Calculated properties

reaction SiH4* + F* → SiH3* + HF* on HfSi(210)
functional: non-spin-polarized r²SCAN+rVV10//rev-vdW-DF2
remark: the same calculation in rev-vdW-DF2 missed its lab check; these minima needn't be the lowest
ΔE‡_fwd relative to the local minimum adjoining the TS on the reactant side: 1.830 eV
activation energy for the back reaction from the local minimum just after the saddle point: 0.115 eV

In-Zn-O in the amorphous phase (In:Zn at. ratio 1:3), In atom (bonded to 5 O at 2.06 to 2.25 Å), defect-free, melt-quenched sample 7
functional: r²SCAN
remark: such values missed their lab check, which had only other elements; a learned potential made the glass; the sign means little, as η is near 1
¹¹⁵In quadrupolar coupling constant C_Q: -106 MHz
η (EFG): 0.97